Simulation summary

| Compound | Space group | Case | Functional | Remark | Result |
|---|---|---|---|---|---|
| K3Ta2PbO9 | P-3m1 | neutral point defect Pb_Ta, 30-atom host supercell | HSE06 | - | average DOS within approximately ±0.4 eV of the Fermi level 0.489 states/eV per atom |
| L12 TiPt3 | - | point defect Au_Pt, 1 in every 24 substituted | mBEEF | - | average DOS within approximately ±0.4 eV of the Fermi level 0.775 states/eV per atom |
| Ti15Te10Br2 | Cm | short dopant–dopant distance | LDA | - | average DOS within approximately ±0.4 eV of the Fermi level 0.833 states/eV per atom |
| V3FeGaSe8 | R3m | neutral point defect v_Se (next to 1 Ga and 3 V), 26-atom host supercell | r2SCAN | doubtful | average DOS within approximately ±0.4 eV of the Fermi level 0.399 states/eV per atom; spin polarisation of the electronic states near the Fermi level 32.67 %; total spin magnetic moment of the cell 9.425 μ_B; highest spin magnetic moment among all atomic sites 3.141 μ_B |